DFT results

r2SCAN gives Ni4MgLi3O8 (space group R-3m) a ΔE_f of -1.66 eV per atom.
r2SCAN predicts that Y2ZrO5 (space group Pnma) has a D_calc of 5.08 g cm⁻³, a decomposition energy (negative if stable) of 77 meV/atom and an E_coh of 7.29 eV per atom.
r²SCAN+rVV10 predicts that a (110) slab of SnGa2MgN4 (space group Pmn21) has a surface energy γ of 1.79 J/m2.
harmonic phonons in HSE06 (as a correction to r²SCAN's) predicts that monoclinic lutetium sesquioxide (space group C2/m) has a HSE06 rms displacement of O along one axis at 298 K of 0.079 Å and an average O phonon frequency (HSE06) of 417 cm⁻¹.
r²SCAN+U predicts that Na4Fe(P3O9)2·2H2O (space group P-1) has a ΔE_f of -2.19 eV per atom.
r2SCAN predicts that the (010) surface of GaAlO3 (space group Pna21) has a VBM depth below vacuum of 7.42 eV.
r2SCAN gives Sn5Ni5Nb4 (space group I-4) a ΔE_f of -0.30 eV per atom.
HSE06 gives Pb7Ti3O20 (space group Cmmm) a calculated VBM–CBM gap of 1.91 eV.
HSE06 gives Mo3Nd2O12 (space group C2/c) (remark: 4f levels left out) a calculated VBM–CBM gap of 5.13 eV.
PBEsol predicts that a (211) slab of L21 FeRu2Si has a surface energy γ of 2.83 J/m2.
strained cells' stresses (r²SCAN+rVV10) predicts that ottemannite ditin trisulfide (temperature: 600, carriers: electrons, doping: 19) has a longitudinal elastic modulus (AMSET input) of 56 GPa.
HSE06 gives TlKCl4 (space group I41/a) a calculated direct band gap of 3.65 eV.
PBEsol, for the best-conducting or the mean polarisation predicts that SnInNi3Se2 (space group R-3m) (wavelength: 633, thickness: 10) (remark: above a zero of ε1 at 2.13 eV that is too damped to count) has an energy of the lowest-lying plasmon mode for the most conducting or the mean polarization of 16.58 eV.
r²SCAN+rVV10 predicts that Bi4O7 (space group P-1) has a maximum directional lattice thermal conductivity at 300 K from the Boltzmann transport equation with r2SCAN of 1.66 W/mK.
r²SCAN+rVV10 gives Cd2Mg2TeSe3 (space group C2) an incompressibility of 49 GPa.
DD-r²SCANH with spin-orbit coupling gives Sn3In2S7 (space group P21/m) a calculated VBM–CBM gap of 1.07 eV.
r2SCAN predicts that RbMn2Te4 (space group P2/m) has an incompressibility of 20 GPa.
r2SCAN predicts that Ti4HfN4 (space group C2/m) has a total magnetic moment per atom of 0.00 μB per atom.
r²SCAN+rVV10 gives Ba2PrAlSe5 (space group Cmc21) a D_calc of 5.14 g cm⁻³ and a decomposition energy (negative if stable) of 15 meV/atom.
strained cells' stresses (r²SCAN) predicts that magnesium tetraboride (MgB4) (space group Pnma) has a longitudinal elastic modulus (AMSET input) of 324 GPa.
r²SCAN, from the Fermi surface predicts that Ca3Li2N6 (space group P63/mcm) has an average plasma frequency of 2.67 eV.
r2SCAN predicts that GaSc2As (space group Cmcm) has an incompressibility of 84 GPa.
r2SCAN gives Nb8SrO14 (space group Pbam) a shear modulus G of 108 GPa and a tensile modulus of 272 GPa.
r2SCAN predicts that TmCu4Ag (space group F-43m) has an incompressibility of 125 GPa.
r2SCAN gives TiCu3CsSe4 (space group P21/m) an average volume per atom of 25.0 A^3/atom.
r²SCAN, for the best-conducting or the mean polarisation predicts that BiSc3Te2 (space group Immm) (remark: above a zero of ε1 at 1.23 eV that is too damped to count) has an energy of the lowest-lying plasmon mode for the most conducting or the mean polarization of 16.13 eV.
Boltzmann transport at a constant relaxation time (r²SCAN's bands fitted to HSE06's, with spin-orbit coupling) predicts that TlIn5S7 (space group P21/m) (temperature: 900, bands: hse06, doping: 19) has a thermopower at 900 K for 10¹⁹ cm⁻³ hole doping within the constant scattering time approximation of 358 μV K⁻¹, a m*_cond (10¹⁹ holes/cm³, 900 K) of 0.71 m_0, a N_v*K* for 10¹⁹ holes/cm³ at T = 900 K of 0.7, a (S²σ)_max for hole doping (CRTA, τ = 10 fs, T = 900 K) of 10.3 μW/(cm K²), a best-axis power factor S²σ at optimal hole doping at 900 K for a relaxation time of 10 fs of 19.5 μW/(cm K²) and a p-type power factor anisotropy at 900 K (best-axis peak over worst-axis value at the same doping) of 4.9.
r2SCAN gives RhCoS4 (space group P21/c) a site magnetic moment (max.) of 1.62 μB, a magnetic polarization J of 0.26 T, a magnitude of the spin polarization at the Fermi level of 72 % and an energy of the lowest non-ferromagnetic order relative to the ferromagnetic state of 20 meV per magnetic atom.
Boltzmann equation in the hybrid HSE06 gives wolframite nickel tungsten oxide (temperature: 300) an average phonon linewidth-to-frequency ratio at 300 K from the Boltzmann transport equation with HSE06 of 1.76 % and a proportion of lattice thermal conductivity due to interband phonon tunnelling at 300 K (Boltzmann transport, HSE06) of 3.89 %.
r2SCAN predicts that HfBa6O8 (space group Fm-3m) has an incompressibility of 81 GPa.
r²SCAN+rVV10 predicts that AuCdKSe2 (space group Cmme) has a D_calc of 6.14 g cm⁻³, a decomposition energy (negative if stable) of 21 meV/atom and an E_coh of 3.06 eV per atom.
r2SCAN predicts that Zn3NiLi (space group Cmcm) has a second-highest principal plasma energy divided by the highest of 0.95, a solar absorptance α_s (flat surface) of 28 %, a visible light transmission (VLT) at 200 nm film thickness of 0.00 %, a −ε_1/ε_2 at 555 nm of 0.22, a power reflection coefficient at 555 nm of 52 % and a polarization-dependent reflectance difference (555 nm) of 6 points.